Simulation summary

| formula | space group | theory | remark | highest zone-center phonon [cm⁻¹] |
|---|---|---|---|---|
| BaSrAg2P2 | P-3m1 | r²SCAN+rVV10 | without LO-TO splitting | 237 |
| Cu4HfS4 | I-42m | r²SCAN | without LO-TO splitting | 419 |
| N₄Ta₃Ti | Pm3̄m, cubic | r²SCAN | has imaginary modes; without LO-TO splitting | 494 |
| CoCr₄NiS₈ | F4̄3m, cubic | r²SCAN | without LO-TO splitting | 379 |
| Hf₂O₅S₂Y₂ | I4/mmm, tetragonal | r²SCAN | without LO-TO splitting | 865 |
| LiB2N2H11 | P21/c | r²SCAN+rVV10 | without LO-TO splitting | 3511 |
| glaserite-type K₃Mo₂NaO₈ | P3̄m1, trigonal | r²SCAN | without LO-TO splitting | 928 |
| Al₂As₄Sr₃ | C2/c, monoclinic | r²SCAN+rVV10 | without LO-TO splitting | 350 |